When SrIr<sub>2</sub>O<sub>6</sub> (strontium iridium oxide) in #162 is calculated with r²SCAN, the modulus of the Ir atomic spin moment with SO coupling is 0.57 μB.
We ran r2SCAN+U on VWO<sub>4</sub> (vanadium tungsten oxide) in #109 and found that its modulus of the V atomic spin moment with SO coupling is 1.55 μB, its modulus of the W atomic spin moment with SO coupling is 0.49 μB and its net spin moment with SOC is 2.98 μB per formula unit.
When Ba2CaIrO6 in Fm-3m is calculated with r²SCAN, the modulus of the Ir atomic spin moment with SO coupling is 1.08 μB and the modulus of the O atomic spin moment with SO coupling is 0.16 μB.
When MoPt2-type VPt<sub>2</sub> is calculated with r²SCAN, the modulus of the V atomic spin moment with SO coupling is 1.10 μB.
We ran r²SCAN on Ba<sub>2</sub>LuIrO<sub>6</sub> (barium lutetium iridium oxide) in #225 and found that its modulus of the Ir atomic spin moment with SO coupling is 0.73 μB and its net spin moment with SOC is 1.75 μB per formula unit.
When AuSiF<sub>6</sub> in #2 is calculated with r²SCAN, the modulus of the Au atomic spin moment with SO coupling is 0.59 μB.